First-principles data

Formula & Case & Method & Remark & log10 of the reaction efficiency k/k_coll at 100 °C in the high-pressure limit & log10 of the reaction efficiency k/k_coll at 200 °C in the high-pressure limit & log10 of the reaction efficiency k/k_coll at 300 °C in the high-pressure limit & log10 of the reaction efficiency k/k_coll at 400 °C in the high-pressure limit \\
\hline
gas-phase reaction Ru(tmm)(CO)2 + Si(CH3)(OSiH3)3 → Ru(Si(OSiH3)3)(CH3)(tmm)(CO)2 & second reactant: a molecular model of a methyl; surface modeled: a low-k organosilicate; tmm: trimethylenemethane & transition-state theory with Eckart tunneling on ωB97M-V//ωB97X-D3(BJ) & not checked against measurements; the pair has a much lower bound form, so the molecule may stay on the site instead & -11.7 & -10.8 & -10.3 & -9.8 \\